DFT results

With PET-OMAD-S+D3(BJ) (machine-learned potential), we obtain for InP3O9 [Cc] (-1% biaxial strain in the (001) plane) an energy relative to the unstrained structure of 0.962 meV/atom and an average in-plane normal stress (+ tensile, − compressive) of -1.182 GPa.
Calculations on TiNbSi4 [F222] (+0.75% uniaxial strain along [001]) with DFT (PBEsol) yield a density of states N(E) averaged over approximately EF ± 0.2 eV of 0.262 states/eV per atom and a uniaxial stress (+ tensile, − compressive) of 3.075 GPa.
Calculations on LaWSb3 [Pbcm] with DFT (PBE) yield a D_calc of 8.720 g/cm³, an average nearest-neighbour interatomic distance of 2.919 Å, a lattice constant a of 13.46 Å, a length of lattice vector b of 6.481 Å, a c-axis lattice parameter of 6.008 Å and a mean W-site bond distance (CN = 8) of 2.853 Å.
Calculations on Ni4TiAl3 [Im-3m] with DFT (PBEsol) yield a Voigt-Reuss-Hill Poisson ratio ν_VRH of 0.305, a speed of sound (longitudinal, polycrystalline) of 6.692 km s⁻¹, a shear sound speed (polycrystalline) of 3.546 km s⁻¹ and an elastic Debye temperature θD of 513.9 K.
Calculations on InN (-1.5% biaxial strain in the (10-10) plane) with DFT (r2SCAN) yield a c-axis lattice parameter of 5.641 Å, a D_calc of 6.955 g/cm³, an average nearest-neighbour interatomic distance of 2.152 Å, a shortest center-to-vertex distance in the In coordination polyhedron of 2.152 Å, a maximum first-shell In–neighbour separation r_max of 2.160 Å and a strain perpendicular to the (10-10) plane of 1.372 %. As measured, unstrained InN (P63mc) has a = 3.533, c = 5.692 Å and a density of 6.89 g/cm³ (298 K, Archimedean displacement).
With MACE-MPA-0 (machine-learned potential), we obtain for rock-salt CsBr [Fm-3m] a cell volume per atom of 49.4 Å3/atom.
Calculations on TiO2 [P42/nmc] (on the lattice of HfO2) with mBJ yield an orientationally averaged effective hole mass (harmonic average) of 1.516 m0. As measured, unstrained TiO2 (anatase, I41/amd) has a hole mass of 0.8 m_e.
With rigid-ion Morse (force field), we obtain for BaSrTi2O6 [P4/mmm] (+0.75% uniaxial strain along [001]) an energy relative to the unstrained structure of 0.308 meV/atom and a uniaxial stress (+ tensile, − compressive) of 1.069 GPa.
With rSCAN, we obtain for WTiO4 [I-4m2] a density of states N(E) averaged over approximately EF ± 0.2 eV of 0.303 states/eV per atom.
Calculations on AlGa2P3 [I-4m2] with SevenNet-0 (machine-learned potential) yield a G_VRH of 28.50 GPa, a VRH Young's modulus of 75.87 GPa, an elastic tensor component C11 of 117.1 GPa, an elastic tensor component C12 of 47.46 GPa, an elastic tensor component C13 of 60.43 GPa and an elastic tensor component C33 of 102.3 GPa.
Calculations on CrMoC2 [R-3m] with DFT-LDA yield a net spin moment of 0.37 μB per atom.
With DFT (PBEsol), we obtain for GeSi3O8 [P2/m] a cell volume per atom of 8.2 Å3/atom.
With DFT (PBEsol), we obtain for Li2Fe2PAs [P4mm] (-1.5% uniaxial strain along [001]) a cell volume per atom of 13.5 Å3/atom.
With rev-vdW-DF2, we obtain for InBN2 [Pmmn] a formation energy per atom of -0.08 eV atom⁻¹.
With PBE0@PBE, we obtain for LaYO3 [P-3m1] (+3% biaxial strain in the (0001) plane, other dimensions held) a calculated electronic band gap of 6.44 eV.
With DFT (PBEsol), we obtain for Zr4CAs4 [I4/mmm] (+3% biaxial strain in the (001) plane) an energy relative to the unstrained structure of 18.33 meV/atom and an average in-plane normal stress (+ tensile, − compressive) of 3.870 GPa.